First-principles data

YMnCoC2 (I-4m2, no. 119) | r²SCAN | bulk elastic modulus 163 GPa
C5H7BClNO2 (Pc, no. 7) | r2SCAN+rVV10 | B/G 1.81 | longitudinal sound velocity vL 4.33 km s⁻¹ | shear sound velocity 2.44 km s⁻¹ | Debye velocity 2.72 km s⁻¹ | TD 376 K | κph,min 1.1 W/(m·K)